DFT results

Compound	Space group	System	Functional	Result
CuAl7	P1	neutral Al vacancy (next to 8 Al and 4 Cu), 32-atom cell	hybrid DFT (HSE06)	DOS near EF (about ±0.4 eV) 0.298 states/eV per atom
La2Pd2Bi	P4/mbm, #127	neutral antisite Bi on the Pd sublattice (Bi_{Pd}), simulation box of 30 atoms	hybrid DFT (HSE06)	DOS near EF (about ±0.4 eV) 0.457 states/eV per atom
HfCrAl6	P4/mmm, #123	neutral vacancy on the Cr sublattice (V_{Cr}), simulation box of 32 atoms	DFT (r2SCAN)	DOS near EF (about ±0.4 eV) 0.298 states/eV per atom; spin polarization near the Fermi level -18.54 %; total spin magnetic moment of the cell 5.452 μ_B; largest on-site spin moment 2.755 μ_B
Ir4Rh	C2/m, #12	-	HSE03	DOS near EF (about ±0.4 eV) 0.821 states/eV per atom
Ga2Al6N7P	P3m1, #156	-	DFT-PBEsol	DOS near EF (about ±0.4 eV) 0.080 states/eV per atom; Hill shear modulus 85.81 GPa; Hill-averaged Young's modulus 220.5 GPa; elastic stiffness c11 296.7 GPa; elastic stiffness c12 99.06 GPa; elastic stiffness c13 110.0 GPa
PdNiGa	P4/nmm, #129	substitutional Fe on the Pd site (Fe_{Pd}), substituted fraction x = 1/8	hybrid DFT (HSE06)	DOS near EF (about ±0.4 eV) 0.271 states/eV per atom; spin polarization near the Fermi level -13.16 %; total spin magnetic moment of the cell 5.071 μ_B; largest on-site spin moment 3.462 μ_B
ordered PtNi2Al2.5Ga0.5	I4mm, #107	near pair	MS-PBEl	DOS near EF (about ±0.4 eV) 0.401 states/eV per atom
MnCo2Ge	P4/mmm, #123	neutral antisite Ge on the Co sublattice (Ge_{Co}), simulation box of 32 atoms	DFT (r2SCAN)	DOS near EF (about ±0.4 eV) 0.344 states/eV per atom; spin polarization near the Fermi level 40.23 %; total spin magnetic moment of the cell 41.24 μ_B; largest on-site spin moment 3.311 μ_B
D019 MoCo3	P63/mmc	Ag substituting for Co, 1 in 18	DFT-PBEsol	DOS near EF (about ±0.4 eV) 0.945 states/eV per atom; spin polarization near the Fermi level -2.74 %; total spin magnetic moment of the cell 3.744 μ_B; largest on-site spin moment 0.347 μ_B
Ag3ZnAl6	P-3m1, #164	neutral antisite Ag on the Zn sublattice (Ag_{Zn}), simulation box of 40 atoms	DFT-PBEsol	DOS near EF (about ±0.4 eV) 0.326 states/eV per atom
AuSn	Pnma	(001) surface, 8.3 Å film	DFT (r2SCAN)	DOS near EF (about ±0.4 eV) 0.432 states/eV per atom
SrCuGa2Al	I-4m2, #119	-	DFT-PBEsol	DOS near EF (about ±0.4 eV) 0.369 states/eV per atom
HfNbTaTiC4	P-1	-	r2SCAN+SOC	DOS near EF (about ±0.4 eV) 0.277 states/eV per atom
Zr3Ti2Ir3	P63/mcm, #193	-	DFT-PBEsol	DOS near EF (about ±0.4 eV) 0.970 states/eV per atom; Hill shear modulus 54.24 GPa; Hill-averaged Young's modulus 148.0 GPa; elastic stiffness c11 261.1 GPa; elastic stiffness c12 172.5 GPa; elastic stiffness c13 120.2 GPa
SnPtS3Te	Cm, #8	substitutional P on the Te site (P_{Te}) (site 1 of 2), substituted fraction x = 1/4	DFT (r2SCAN)	DOS near EF (about ±0.4 eV) 0.194 states/eV per atom
Ti2IrPtCu2Al2	P-4m2, #115	substitutional Pb on the Al site (Pb_{Al}), substituted fraction x = 1/8	r2SCAN+rVV10	DOS near EF (about ±0.4 eV) 0.459 states/eV per atom